Computed values

[r2SCAN] monoclinic Ag₃Al₇ (space group #12): density of states within about 0.2 eV of the Fermi level = 0.304 states/eV per atom
[PBEsol] trigonal CoPdSn₂ (space group #164), (10-10) facet, t_film = 13.6 Å: density of states within about 0.2 eV of the Fermi level = 0.570 states/eV per atom